{"formula": "NiCoSi", "sg": "P63/mmc", "xc": "PBEsol", "E_f [eV atom⁻¹]": -0.53}
{"formula": "Si2CO6", "sg": "C222", "xc": "SevenNet-l3i5 (machine-learned potential)", "E_f [eV atom⁻¹]": -2.08}